Calculated properties

Compound	Functional	Remark	Cahill-Pohl minimum thermal conductivity at 300 K [W/(m K)]	Cahill-Pohl minimum thermal conductivity at high temperature [W/(m K)]	Longitudinal speed of sound [km/s]	Transverse speed of sound [km/s]
Si$_{24.1}$Ba$_{5.7}$Al$_{3.5}$P$_{2.1}$O$_{64.5}$ glass	r2SCAN+rVV10	a learned potential made the glass	0.89	0.99	5.00	2.87